- cubic CaO(100) covered by cubic Nb(100): r2SCAN+rVV10 shortest interfacial contact distance 2.21 Å, interface dipole 2.96 eV
- Ru(11-20) contact to monolayer MoTe2: r2SCAN+rVV10 with HSE06 band edges (remark: this method failed a lab check: a barrier's change between two contacts, against spectra) Schottky barrier height for electrons 0.719 eV, Schottky barrier height for holes 0.657 eV
- monoclinic As2S3(010) covered by cubic Sc3InN(100): r2SCAN+rVV10 shortest interfacial contact distance 2.50 Å, interface dipole -1.84 eV
- Pm-3m TiRu(110) on P-4m2 Si3Ge(112) [diamond structure (110)]: r2SCAN+rVV10 shortest interfacial contact distance 2.42 Å, interface dipole -0.340 eV
- Pm-3m TbMg(100) on Im-3 IrP3(100): r2SCAN+rVV10 with HSE06 band edges (remark: this method failed a lab check: a barrier's change between two metals on one substrate; 4f levels left out) Schottky barrier height for electrons 1.15 eV, Schottky barrier height for holes -0.456 eV
- cubic La2Hf2O7(110) covered by cubic ErNiSb(110): r2SCAN+rVV10 ideal work of separation (W_sep) 0.940 J/m², shortest interfacial contact distance 1.98 Å, interface dipole 1.60 eV
- ZnPS3 on SnSe2: r2SCAN+rVV10 with HSE06 band edges ΔE_c (ZnPS3 relative to SnSe2) 1.70 eV
- Ba2S3 in I4_1md, #109: r2SCAN meta-GGA elastic shear modulus 16 GPa, E 41 GPa
- hexagonal Ru(10-10) covered by cubic Ti3AlN(100): r2SCAN+rVV10 ideal work of separation (W_sep) 4.70 J/m², shortest interfacial contact distance 2.35 Å, work function of Ti3AlN minus that of Ru -0.799 eV
- trigonal Mg3Sb2(10-11) covered by cubic TiC(100): r2SCAN+rVV10 shortest interfacial contact distance 2.18 Å, interface dipole 0.733 eV
- Cu(001) on ZrO2(001) (tetragonal zirconia structure): r2SCAN+rVV10 with HSE06 band edges Schottky barrier height for electrons 1.12 eV [measured: Cu on ZrO2: Schottky barrier for electrons 3.25 eV (ALD film on (100) Si, internal photoemission)]
- tetragonal Mn3Ga(001) covered by orthorhombic SrRuO3(010): r2SCAN+rVV10 ideal work of separation (W_sep) 4.59 J/m², shortest interfacial contact distance 1.82 Å, work function of SrRuO3 minus that of Mn3Ga 0.414 eV